Pt2Si [I4/mmm] by r2SCAN -> mean energy of a set of vacancies 1.18 eV
B20 NiSi, isolated S solute atom by r2SCAN -> heat of solution of S 1.64 eV, heat of solution of S at saturation 2.70 eV, change of volume by one atom of S 5.3 Å³
Ga7BN8 [Cm] by r2SCAN+rVV10 -> volume 10.5 Å³ per atom
SbTe5 [P2/m, monoclinic] by r2SCAN+rVV10 -> volume 31.7 Å³ per atom
HgCd2 [I4/mmm, tetragonal] by r2SCAN -> volume 22.8 Å³ per atom
Th2Ag [I4/mcm, tetragonal], (312) slab by r2SCAN+rVV10 -> surface energy 1.43 J/m²
Ga7AlN8 [P3m1] by r2SCAN+rVV10 -> magnetic moment 0.00 μB per atom
Pr4Pt3Te [Cmcm, orthorhombic] by r2SCAN (remark: 4f levels left out) -> calculated band gap 0.00 eV
pyrite-type PdAs2 by r2SCAN -> density 7.77 g/cm³, energy above competing phases -97 meV/atom, cohesive energy 3.63 eV/atom, states at Fermi level 0.15 per eV per atom; vs measured: density 7.93 g/cm³ (pyrite, single crystal, calculated from the measured unit cell)
K2HfF6 [C2/c] by r2SCAN+rVV10 -> bulk modulus 53 GPa
Nb2Pd [Fmmm] by r2SCAN -> calculated band gap 0.00 eV
MgZn2Se3 [Cc, monoclinic] by r2SCAN+rVV10 -> density 4.59 g/cm³, energy above competing phases 18 meV/atom, cohesive energy 3.23 eV/atom